| crystal | system | method | remark | isotropic ⁶⁹Ga hyperfine coupling a [MHz] | axial ⁶⁹Ga hyperfine coupling b (A∥ = a + 2b) [MHz] |
|---|---|---|---|---|---|
| alpha-GaN | complex formed by interstitial N and a Sc-on-Ga substitution, charge +1, spin 1, about Cs symmetry, nucleus: Ga with 4 N at 1.92 to 1.96 Å, 4.51 Å from the atom with the most spin, mean of 2 alike | HSE06 hybrid DFT | the isotropic part lacks core polarization | 5.94 | 0.91 |